{"formula": "MoCl5 on Si-terminated tetragonal MoSi2(112) in the presence of preadsorbed hydrogen (7.3 × 10¹⁴ atoms/cm²)", "case": "1.24 nm² cell", "xc": "rev-vdW-DF2", "remark": "the layer rearranges into a higher form than its reference, and a lower one may exist; it may split as it lands", "smallest bond length between Mo of the adsorbate and Si of the surface [Å]": 2.96, "nearest-neighbour distance from adsorbate Mo to surface Mo [Å]": 3.31, "smallest bond length between Cl of the adsorbate and Si of the surface [Å]": 2.21, "d_max(Mo-Cl) within the adsorbate [Å]": 2.48}